compound, space group, system, theory, remark, result
GaIn6As7, Cm, "aluminum-on-indium substitution (Al_In) (site 6 of 6), 1 in 18", r²SCAN, -, lattice constant a 7.382 Å; lattice constant b 4.261 Å; lattice constant c 24.48 Å; mean distance from the doped site to its 4 nearest neighbours 2.479 Å; change in volume per atom -1.159 %
ScHf3Ge4Sb4, I4mm, -, r²SCAN, -, volume 21 Å³ per atom
La3Cu2Sn2, Immm, -, r²SCAN, -, net magnetic moment 0.1 μB per atom
Au5Ru4, I4/mmm, -, HSEsol, -, computed band gap 0.0 eV
Ru3Sc3Ge2Si, P-62m, -, r²SCAN, -, density of states within about 0.4 eV of the Fermi level 0.279 states/eV per atom
Mo3NbS4Se4, P-6m2, "iodine-on-selenium substitution (I_Se) (next to 3 Nb), 1 in 16", rVV10, -, density of states within about 0.4 eV of the Fermi level 0.207 states/eV per atom
Sr2BaO, Fd-3m, "neutral oxygen self-interstitial (O_i), 32-atom cell", r2SCAN+rVV10, "doubtful: the moment doesn't fit the electron count, so bands are partly filled on this k-mesh", net spin moment of the cell 4.75 μB; largest spin moment on one atom 0.644 μB
Ga2CdSe2Te2, C2, "neutral tellurium vacancy (V_Te), 35-atom cell", r²SCAN, -, mean outward shift of the defect site's first shell of neighbours -0.207 Å; largest shift of a host atom 0.737 Å
Ta10Ge7, P-31m, "tin-on-germanium substitution (Sn_Ge) (6-fold site), 1 in 14", r²SCAN, -, density of states within about 0.4 eV of the Fermi level 0.458 states/eV per atom
NbBaAs, P4/nmm, "neutral barium self-interstitial (Ba_i), 48-atom cell", GGA-PBEsol, -, density of states within about 0.4 eV of the Fermi level 0.526 states/eV per atom
PbO2, Pnma, "niobium-on-lead substitution (Nb_Pb), 1 in 8", r²SCAN, -, lattice constant a 7.981 Å; lattice constant b 3.572 Å; lattice constant c 5.663 Å; mean distance from the doped site to its 7 nearest neighbours 2.106 Å; change in volume per atom 0.270 %
Ge5S2Se2Te, Cm, -, MACE-MPA-0 (machine-learned potential), doubtful: it relaxed to a cell whose proportions differ from the given one's by over 8%, lowest optical phonon at the zone centre (negative if imaginary) 47.45 cm⁻¹